Computed values

compound; system; theory; remark; median E_a for permeation (highest transition state on the easiest route through the glass vs. the free gas, n = 5 cells) [eV]; median of E_TS − E_min for diffusion over 5 cells (TS: highest point of the easiest path through the glass, min: lowest-energy site) [eV]
densified non-crystalline SiO2; one N2 molecule; PBE0-D3(BJ) on r2SCAN+rVV10 geometries; "not checked against measurements; the glass is a bond-switching model"; 2.14; 2.03